Pb substituting for Ag in Ag2IrF6 (P-31m) (8.33% Pb) was studied in DFT-PBEsol, where its density of states within about 0.4 eV of the Fermi level equals 0.628 states/eV per atom, its spin polarisation near the Fermi level equals -40.19 %, its net spin moment of the cell equals 4.998 μB and its largest spin moment on one atom equals 0.441 μB.
Ta2VSi2 (P4/mbm) was studied in PET-OMat-S (machine-learned potential), where its elastic constant C44 equals 146.4 GPa, its Poisson's ratio (Hill average) equals 0.254, its longitudinal speed of sound in a polycrystal equals 5.871 km/s, its transverse speed of sound in a polycrystal equals 3.373 km/s and its elastic Debye temperature equals 451.9 K.
Ge on the In site in Bi2Te3-type In2Te3 (substituted fraction x = 1/14) was studied in rVV10, where its density of states within about 0.4 eV of the Fermi level equals 0.407 states/eV per atom.
Within DFT (LDA), a neutral As vacancy (site 1 of 2) in AsTe2 (P2_1) (36-site supercell) is found to have a calculated gap between filled and empty levels of 0.000 eV.